First-principles data

## TiPd2 (space group #139), Ta incorporated on the Pd sublattice, 1 in 18
HSE results
density of states within about 0.4 eV of the Fermi level: 0.486 states/eV per atom

## L12 Ni3Fe, Au incorporated on the Ni sublattice, 1 in 24
BEEF-vdW results
density of states within about 0.4 eV of the Fermi level: 0.911 states/eV per atom
spin polarisation near the Fermi level: -65.27 %
net spin moment of the cell: 37.34 μB
largest spin moment on one atom: 2.908 μB

## YScZn6 (space group #123), Au incorporated on the Zn sublattice (next to 2 Sc, 2 Y and 10 Zn), 1 in 24
LDA results
density of states within about 0.4 eV of the Fermi level: 0.293 states/eV per atom

## SrIr2Zn (space group R-3m), Fe substituting for Ir, 1 in 16
GGA-PBEsol results
density of states within about 0.4 eV of the Fermi level: 0.659 states/eV per atom
spin polarisation near the Fermi level: -5.03 %
net spin moment of the cell: 2.36 μB
largest spin moment on one atom: 2.300 μB

## Ti9MnGe7 (space group P1), middle pair
GGA-PBEsol results
density of states within about 0.4 eV of the Fermi level: 0.709 states/eV per atom
spin polarisation near the Fermi level: 4.29 %
net spin moment of the cell: 3.443 μB
largest spin moment on one atom: 2.230 μB
interaction energy of the pair (negative for attraction): 0.307 eV

## Nb12MoAl3 (space group Pmmm), neutral Al vacancy (site 1 of 2), 32-atom cell
GGA-PBEsol results
density of states within about 0.4 eV of the Fermi level: 1.062 states/eV per atom

## Sr2Cu3O5 (space group #65), As incorporated on the Cu sublattice (site 1 of 2), 1 in 12
r²SCAN results
density of states within about 0.4 eV of the Fermi level: 0.205 states/eV per atom

## Sc8C3O (space group #166), Zr incorporated on the Sc sublattice (next to 3 C), 1 in 16
HSE results
density of states within about 0.4 eV of the Fermi level: 0.452 states/eV per atom

## Ba3CuIn (space group #12), neutral Cu vacancy defect, 30-atom cell
HSE results
density of states within about 0.4 eV of the Fermi level: 0.855 states/eV per atom

## ZrAuInSn (space group #47), neutral Zr antisite on the Au site, 32-atom cell
LDA results
density of states within about 0.4 eV of the Fermi level: 0.484 states/eV per atom

## Ni4GeSi3 (space group #36), Al incorporated on the Si sublattice (next to 6 Ni and 2 Si), 16.7% Al
r2SCAN+rVV10 results
density of states within about 0.4 eV of the Fermi level: 0.252 states/eV per atom

## TaCr2 (space group #227)
AM05 results
density of states within about 0.4 eV of the Fermi level: 1.040 states/eV per atom

## Y3Zn4Al7 (space group #12), Mg incorporated on the Zn sublattice (9-fold site), 1 in 12
r2SCAN+SOC results
density of states within about 0.4 eV of the Fermi level: 0.337 states/eV per atom

## TiMnGaC (space group #186)
LDA results
density of states within about 0.4 eV of the Fermi level: 0.634 states/eV per atom
spin polarisation near the Fermi level: 2.87 %

## Ti4TaV3C4 (space group R3m)
r2SCAN+SOC results
density of states within about 0.4 eV of the Fermi level: 0.748 states/eV per atom

## NbPt2 (space group Immm), Pb substituting for Nb, 1 in 9
GGA-PBEsol results
density of states within about 0.4 eV of the Fermi level: 0.598 states/eV per atom